Calculated properties

compound  symmetry  method  result
CoNi3Ca4Si8O24  P2  r²SCAN+U  mh* (∥ a) 28 m_0; effective hole mass along the ab-plane normal 36 m_0
MnLiC  Fddd  HSE06 hybrid DFT  calculated VBM–CBM gap 0.00 eV
MgGaAl6  Amm2  r2SCAN meta-GGA  volume 16.6 Å^3/atom
K2CeUO6  Fm-3m  r²SCAN+SOC  SOC-corrected r2SCAN band gap 1.71 eV
Cu10ZrLa  Pmmm  r2SCAN meta-GGA  nearest-neighbour spacing d(Cu–Cu) 2.42 Å; minimum Zr–Cu interatomic distance 2.76 Å; minimum La–Cu interatomic distance 2.94 Å
IrNi9Ge2  P4/mmm  r2SCAN meta-GGA  ωp 3.48 eV; r.m.s. Fermi speed 2.46 ×10⁵ m/s; ρλ 13.0 ×10⁻¹⁶ Ω m²; smallest intraband plasma frequency 2.92 eV; Drude plasma energy (maximum over directions) 3.72 eV; resistivity–mean free path product along the best axis 11.0 ×10⁻¹⁶ Ω m²
C13H15ClN4O3  P1  r²SCAN+rVV10 shifted to the HSE06 gap  long-wavelength index of refraction 1.67; high-frequency relative permittivity 2.78; RI at 589 nm 1.70; double refraction at long wavelengths 0.223; birefringence (λ = 589 nm) 0.245; νd 33
PON3H6  P21/c  r²SCAN+rVV10  P 3p orbital occupancy per atom 1.3; P 3p-band center vs. VBM (occupied states) -5.64 eV; O 2p orbital occupancy per atom 5.0; O 2p-band center vs. VBM (occupied states) -2.38 eV; N 2p orbital occupancy per atom 4.4; N 2p-band center vs. VBM (occupied states) -4.08 eV
RbCr5Se8  C2/m  r2SCAN meta-GGA  DOS effective mass md* of the conduction band 1.9 m_0; NC (300 K) 6.6e+19 per cm³; splitting between the lowest CB and the next like-spin CB 0.12 eV; absolute energy difference between the majority- and minority-spin conduction band edges 0.73 eV; hole effective mass mp* 1.4 m_0; valence-band density-of-states effective mass 2.0 m_0
RuBi2AgO6  R3  r2SCAN meta-GGA  E(VB) − E(VB−1) in the spin channel of the valence-band maximum 0.05 eV
IrNi3Sr2As4  P-4m2  r2SCAN meta-GGA  calculated Eg (with SOC) 0.00 eV
Ga3MoMg2  Cmcm  r2SCAN meta-GGA  ε″ (interband, 0.5 eV) 21; ε″ (interband, 0.75 eV) 20; ε″ (interband, 1 eV) 13; ε″ (interband, 1.25 eV) 16; ε″ (interband, 1.5 eV) 17; ε″ (interband, 2 eV) 17